Computed values

With SevenNet-0 (machine-learned potential), we obtain for In₂O₃ [Pnma] an energy difference ΔE with respect to the Pbcn phase of 159.6 meV per atom.

With MACE-MPA-0 (machine-learned potential), we obtain for α-quartz GeO₂ [P3₂21] an energy difference ΔE with respect to the Pbcn phase of -40.85 meV per atom.